Calculated properties

1. manganese tin oxide Mn5SnO8 in #5: r2SCAN+U formation enthalpy -1.9 eV/atom
2. C6H16I2N2Pd in #15: r2SCAN+rVV10 formation enthalpy -0.2 eV/atom